{"compound": "AuGaSe2 (gold gallium selenide)", "space_group": "I-42m, no. 121", "method": "SevenNet-l3i5 (machine-learned potential)", "bulk modulus B0 [GPa]": 20}
{"compound": "Zr-Cr compound Zr5Cr", "space_group": "P4/mmm, no. 123", "method": "PET-OMat-S (machine-learned potential)", "bulk modulus B0 [GPa]": 88}
{"compound": "Mg-Zr-Li compound Mg2Zr2Li", "space_group": "I4/mmm, no. 139", "method": "PET-OMat-S (machine-learned potential)", "remark": "doubtful: it relaxed to a cell whose proportions differ from the given one's by over 8%", "bulk modulus B0 [GPa]": 54}
{"compound": "Ti4ZnSiC2", "space_group": "P-6m2, no. 187", "method": "DFT (PBEsol)", "bulk modulus B0 [GPa]": 152}
{"compound": "Hf3MoSe5Te3", "space_group": "P3m1, no. 156", "method": "rVV10", "bulk modulus B0 [GPa]": 35}
{"compound": "SrCa2TeSe2", "space_group": "Cm, no. 8", "method": "PET-OMat-S (machine-learned potential)", "bulk modulus B0 [GPa]": 41}
{"compound": "W-Ni-Sn compound WNi6Sn", "space_group": "P4/mmm, no. 123", "method": "DFT (PBEsol)", "bulk modulus B0 [GPa]": 218}
{"compound": "Cu2AlInSeSTe2", "space_group": "P1", "method": "DFT (PBEsol)", "bulk modulus B0 [GPa]": 62}